PtCs$_{2}$P$_{2}$ [Cmcm] | r2SCAN+rVV10 | static dielectric constant 11.4